Simulation summary

crystal, symmetry, system, theory, remark, result, expt.
baddeleyite (zirconium oxide), -, "+1.6% (010) biaxial strain, out-of-plane dimension fixed", rev-vdW-DF2, doubtful, hole mass (harmonic mean over directions) 2.551 m_e, -
Si, C2/m, "+3.6% uniaxial strain along [100], other dimensions held", GGA-PBEsol, doubtful: the gap is so narrow that the bands may be inverted, hole mass (harmonic mean over directions) 0.241 m_e, "unstrained Si (diamond, Fd-3m): hole mass 0.5 m_e (298 K)"
matlockite-type PbFBr, -, -, GGA-PBEsol, -, hole mass (harmonic mean over directions) 1.271 m_e, -
ZnSn₃O₄, "R3m, #160", -, DFT-LDA, "doubtful: the k-points may have missed a band edge, or a crossing of bands", hole mass (harmonic mean over directions) 1.329 m_e, -
Na2BiSbO6, R3, -1% biaxial strain in the (0001) plane, r²SCAN, doubtful, hole mass (harmonic mean over directions) 5.375 m_e, -
ordered W₀.₅Mo₀.₅S₁.₇₅Se₀.₂₅, "Pm, #6", "biaxial ε_∥ = -1%, (001) plane", PBE+D3(BJ), -, "hole mass (harmonic mean over directions) 0.766 m_e; energy relative to the unstrained cell 3.360 meV/atom; mean in-plane stress, positive in tension -2.909 GPa", -
wurtzite-derived zinc silicon nitride, -, -, PBE+D3(BJ), -, hole mass (harmonic mean over directions) 1.181 m_e, -
cubic strontium titanium oxide, "Pm3̄m, #221", "biaxial ε_∥ = -1.5%, (111) plane", r²SCAN, doubtful, hole mass (harmonic mean over directions) 1.153 m_e, -
ordered Ge₀.₅Si₀.₅O₂, "P6₃mc, #186", -, GGA-PBEsol, doubtful, hole mass (harmonic mean over directions) 1.820 m_e, -
SnSi₅, "P3m1, #156", -, TASK, -, hole mass (harmonic mean over directions) 0.188 m_e, -
TiPbO₂Te, "P4mm, #99", -, RPBE, doubtful: the gap is so narrow that the bands may be inverted, hole mass (harmonic mean over directions) 0.480 m_e, -
InAlN2, Pmn21, -, GGA-PBE, -, hole mass (harmonic mean over directions) 0.419 m_e, -
VGaC₂, "P6₃mc, #186", -, revTPSS, -, hole mass (harmonic mean over directions) 0.524 m_e, -
potassium hexachlorostannate(IV), "Fm3̄m, #225", uniaxial [110] strain of +1.2%, DFT-LDA, doubtful, hole mass (harmonic mean over directions) 1.117 m_e, -
ordered MoSe₀.₅S₁.₅, -, "two-dimensional (2D) nanosheet, uniaxial strain of +0.8% parallel to the shortest primitive vector", GGA-PBE, doubtful, hole mass (harmonic mean over directions) 0.577 m_e, -
TiMgS₃, "P4mm, #99", -, r²SCAN, doubtful, hole mass (harmonic mean over directions) 0.850 m_e, -
zinc-blende beryllium sulphide, -, uniaxial [001] strain of -1%, PBE+D3(BJ), -, hole mass (harmonic mean over directions) 0.454 m_e, -
Cu₃ScSe₃, "R3̄, #148", pressure: 10 GPa, GGA-PBEsol, -, hole mass (harmonic mean over directions) 0.280 m_e, -
Sn₂LaKO₆, "Fm3̄m, #225", -, r²SCAN, doubtful, hole mass (harmonic mean over directions) 1.131 m_e, -
Ga₂InN₃, "Cm, #8", -, GGA-PBEsol, -, hole mass (harmonic mean over directions) 0.279 m_e, -
ordered Sn₀.₅Si₀.₅O₂, "P4̄2₁m, #113", -, LAK, -, hole mass (harmonic mean over directions) 1.599 m_e, -
AlNa₃P₂, "C2/c, #15", "biaxial ε_∥ = -1.5%, (001) plane", GGA-PBEsol, doubtful: it relaxed to a cell whose proportions differ from the given one's by over 8%, "hole mass (harmonic mean over directions) 1.471 m_e; energy relative to the unstrained cell 2.134 meV/atom; mean in-plane stress, positive in tension -0.825 GPa", -
chlorargyrite (silver(I) chloride), -, shear strain of +4.5% between the [001] and [110] directions, GFN1-xTB (tight binding), doubtful, hole mass (harmonic mean over directions) 0.914 m_e, -
ordered Rb₀.₆Na₀.₄Br, "I4/mmm, #139", "biaxial ε_∥ = +4.5%, (001) plane", GGA-PBE, doubtful, hole mass (harmonic mean over directions) 1.984 m_e, -
ordered Sn₀.₇₅Ge₀.₂₅Se₂, "P2/m, #10", -, r2SCAN+rVV10, -, hole mass (harmonic mean over directions) 0.633 m_e, -
MgCdHF3, Cmcm, +1% biaxial strain in the (001) plane, GGA-PBEsol, doubtful, hole mass (harmonic mean over directions) 2.563 m_e, -
Zr₂TiPb₃O₉, "Cmmm, #65", -, r²SCAN, doubtful, hole mass (harmonic mean over directions) 0.529 m_e, -
SrAgSH, P4/nmm, on the lattice of SrAgSF, GGA-PBEsol, doubtful, hole mass (harmonic mean over directions) 0.914 m_e, -
Zn8S4Te3Se, P3m1, -, GGA-PBE, -, hole mass (harmonic mean over directions) 0.254 m_e, -
ordered In₀.₅Ga₀.₅S₀.₅Se₀.₅, "P3m1, #156", "biaxial ε_∥ = +1.5%, (0001) plane", PBE+D3(BJ), -, "hole mass (harmonic mean over directions) 0.185 m_e; energy relative to the unstrained cell 3.080 meV/atom; mean in-plane stress, positive in tension 1.389 GPa", -
CsSbP₂O₈, "P3̄, #147", uniaxial [0001] strain of +1.6%, r²SCAN, -, hole mass (harmonic mean over directions) 2.523 m_e, -
ordered PbZr₀.₅Ti₀.₅O₃, "P4/mmm, #123", pressure: 9 GPa, r2SCAN+rVV10, -, hole mass (harmonic mean over directions) 0.435 m_e, -